Computed values

Crystal & Method & Lowest optical-branch frequency at the BZ center (negative for an imaginary mode) [cm⁻¹] & Mean high-frequency relative permittivity & Static refractive index n(0) averaged over directions & Optical birefringence (extraordinary minus ordinary) \\
\hline
chalcopyrite GaLiSe2 & PBEsol & 66.53 & 5.999 & 2.449 & 0.097 \\